Calculated properties

Compound  System  Theory  Remark  Result
amorphous Ga-Zn mixed oxide with a molar Ga-to-Zn ratio of 1:5  O atom (bonded to 1 Ga and 2 Zn; 3.18 Å from the defect) at an O vacancy holding two H (charge +2; as one H on metal and a hydroxyl; the missing O was bonded to 4 Zn; nearest metals Zn at 1.9 Å, Zn at 1.9 Å, Zn at 2.3 Å, Zn at 2.9 Å and Zn at 3.1 Å)  DFT-r2SCAN  not checked against measurements; a learned potential made the glass; without the cell's charged background, about 0.2 eV higher per unit of positive charge; with the core hole its sign may differ  initial-state O 1s binding-energy shift (relative to its element's mean in the defect-free film) 0.03 eV; initial-state O 1s binding-energy shift (relative to the same atom without the defect) 0.23 eV
amorphous Ga-Zn oxide (Ga:Zn = 2:1)  O atom (bonded to 2 Ga and 1 Zn; 3.92 Å from the defect) at an O vacancy holding two H (charge 0; as two H on metals; the missing O was bonded to 2 Ga and 1 Zn; nearest metals Ga at 1.7 Å, Ga at 1.9 Å, Zn at 2.0 Å, Zn at 3.0 Å and Ga at 3.1 Å)  DFT-r2SCAN  not checked against measurements; a learned potential made the glass; with the core hole its sign may differ  initial-state O 1s binding-energy shift (relative to its element's mean in the defect-free film) 0.17 eV; initial-state O 1s binding-energy shift (relative to the same atom without the defect) -0.07 eV
a-InGaZnO4 (cooling rate 270 K/ps)  O atom (bonded to 1 In, 1 Ga and 2 Zn; 3.01 Å from the defect) at interstitial H (charge +1; as a hydroxyl; nearest metals Zn at 2.6 Å, In at 2.6 Å, In at 2.7 Å, Zn at 2.9 Å and Ga at 3.2 Å)  DFT-r2SCAN  not checked against measurements; a learned potential made the glass; includes a lasting rearrangement of the glass; without the cell's charged background, about 0.2 eV higher per unit of positive charge; with the core hole its sign may differ  initial-state O 1s binding-energy shift (relative to its element's mean in the defect-free film) -0.11 eV; initial-state O 1s binding-energy shift (relative to the same atom without the defect) 0.03 eV
amorphous In-Ga mixed oxide with a molar In-to-Ga ratio of 3:1  O atom (bonded to 4 In; 2.77 Å from the defect) at an O vacancy holding one H (charge +1; as H on metal; the missing O was bonded to 3 In and 1 Ga; nearest metals In at 2.0 Å, In at 2.1 Å, Ga at 2.1 Å, In at 2.7 Å and Ga at 3.7 Å)  DFT-r2SCAN  not checked against measurements; a learned potential made the glass; without the cell's charged background, about 0.2 eV higher per unit of positive charge; with the core hole its sign may differ  initial-state O 1s binding-energy shift (relative to its element's mean in the defect-free film) 0.42 eV; initial-state O 1s binding-energy shift (relative to the same atom without the defect) -0.08 eV
amorphous In-Ga-Zn oxide (In:Ga:Zn = 3:1:1)  O atom (bonded to 2 In, 1 Ga and 1 Zn; 2.65 Å from the defect) at an O vacancy holding one H (charge +1; as H on metal; the missing O was bonded to 1 In and 2 Ga; nearest metals Ga at 1.9 Å, Ga at 2.2 Å, In at 2.8 Å, In at 3.4 Å and In at 3.5 Å)  DFT-r2SCAN  not checked against measurements; a learned potential made the glass; without the cell's charged background, about 0.2 eV higher per unit of positive charge; with the core hole its sign may differ  initial-state O 1s binding-energy shift (relative to its element's mean in the defect-free film) -0.56 eV; initial-state O 1s binding-energy shift (relative to the same atom without the defect) -0.18 eV
amorphous In-Zn mixed oxide with a molar In-to-Zn ratio of 5:1  O atom (bonded to 3 In and 1 Zn; 2.31 Å from the defect) at interstitial H (charge -1; as H on metal; nearest metals In at 1.8 Å, In at 2.2 Å, In at 2.8 Å, In at 3.0 Å and In at 3.3 Å)  DFT-r2SCAN  not checked against measurements; a learned potential made the glass; the structure isn't a minimum in HSE06; usually not the lowest form at this charge; without the cell's charged background, about 0.2 eV higher per unit of positive charge; with the core hole its sign may differ  initial-state O 1s binding-energy shift (relative to its element's mean in the defect-free film) -0.27 eV; initial-state O 1s binding-energy shift (relative to the same atom without the defect) -0.11 eV
non-crystalline In–Ga–Zn oxide with [In]:[Ga]:[Zn] = 1:2:1  O atom (bonded to 1 In, 1 Ga and 1 Zn; 3.12 Å from the defect) at interstitial H (charge -1; as H on metal; nearest metals Ga at 1.6 Å, Ga at 2.7 Å, Zn at 2.7 Å, Zn at 3.0 Å and Zn at 3.3 Å)  DFT-r2SCAN  not checked against measurements; a learned potential made the glass; usually not the lowest form at this charge; without the cell's charged background, about 0.2 eV higher per unit of positive charge; with the core hole its sign may differ  initial-state O 1s binding-energy shift (relative to its element's mean in the defect-free film) -0.30 eV; initial-state O 1s binding-energy shift (relative to the same atom without the defect) -0.12 eV
non-crystalline In–Ga–Zn oxide with [In]:[Ga]:[Zn] = 1:1:2  O atom (bonded to 2 In and 1 Zn; 3.49 Å from the defect) at an O vacancy with one H 3.1 Å away (charge -1; as H on metal; the missing O was bonded to 1 In, 1 Ga and 2 Zn; the metals nearest to the vacant site are In at 1.7 Å, In at 2.1 Å, Zn at 2.2 Å, Ga at 2.7 Å and Zn at 3.2 Å)  DFT-r2SCAN  not checked against measurements; a learned potential made the glass; metals trap two of the electrons, and in HSE06 such forms are almost never as stable as charge +1; includes a lasting rearrangement of the glass; without the cell's charged background, about 0.2 eV higher per unit of positive charge; with the core hole its sign may differ  initial-state O 1s binding-energy shift (relative to its element's mean in the defect-free film) -0.17 eV; initial-state O 1s binding-energy shift (relative to the same atom without the defect) -0.23 eV
non-crystalline In–Ga–Zn oxide with [In]:[Ga]:[Zn] = 10:1:1  O atom (bonded to 3 In and 1 Zn; 2.80 Å from the defect) at an O vacancy holding two H (charge 0; as two H on metals; the missing O was bonded to 2 In and 1 Ga; nearest metals In at 1.8 Å, In at 2.1 Å, Ga at 2.9 Å, In at 3.2 Å and In at 3.5 Å)  DFT-r2SCAN  not checked against measurements; a learned potential made the glass; with the core hole its sign may differ  initial-state O 1s binding-energy shift (relative to its element's mean in the defect-free film) 0.35 eV; initial-state O 1s binding-energy shift (relative to the same atom without the defect) -0.16 eV
amorphous In-Zn mixed oxide with a molar In-to-Zn ratio of 1:5  O atom (neighbours Zn at 2.00 Å (which has 5 O), Zn at 2.01 Å (4 O), In at 2.03 Å (4 O), Zn at 2.08 Å (4 O)), quenched structure 6, no defects  DFT-r2SCAN  not checked against measurements; a learned potential made the glass  initial-state O 1s binding-energy shift (relative to its element's mean in the defect-free film) 0.07 eV
amorphous In-Zn mixed oxide with a molar In-to-Zn ratio of 2:1  O atom (bonded to 2 In and 2 Zn; 3.96 Å from the defect) at an O vacancy (charge +2; the missing O was bonded to 3 In and 1 Zn; nearest metals In at 2.3 Å, Zn at 2.4 Å, In at 2.7 Å, In at 2.8 Å and In at 3.0 Å)  DFT-r2SCAN  not checked against measurements; a learned potential made the glass; includes a lasting rearrangement of the glass; without the cell's charged background, about 0.2 eV higher per unit of positive charge; with the core hole its sign may differ  initial-state O 1s binding-energy shift (relative to its element's mean in the defect-free film) 0.68 eV; initial-state O 1s binding-energy shift (relative to the same atom without the defect) 0.32 eV
In2O3 in the amorphous state  O atom (bonded to 4 In; to 3 In without the defect; 3.81 Å from the defect) at interstitial H (charge -1; as a hydroxyl; nearest metals In at 2.6 Å, In at 2.7 Å, In at 2.9 Å, In at 3.2 Å and In at 3.2 Å)  DFT-r2SCAN  not checked against measurements; a learned potential made the glass; metals trap two of the electrons, and in HSE06 such forms are almost never as stable as charge +1; includes a lasting rearrangement of the glass; without the cell's charged background, about 0.2 eV higher per unit of positive charge; with the core hole its sign may differ  initial-state O 1s binding-energy shift (relative to its element's mean in the defect-free film) 0.33 eV; initial-state O 1s binding-energy shift (relative to the same atom without the defect) 0.38 eV